Calculated properties

## TaMo$_3$ in P4/nmm, zirconium-on-tantalum substitution, 1 in 8
DFT (PBEsol) results
ΔE$_{sub}$: 0.35 eV

## Zr$_2$MgTi$_5$Ru$_4$ in I4/mmm, middle pair
DFT (r2SCAN) results
d$_{min}$(Mg–Mg): 4.182 Å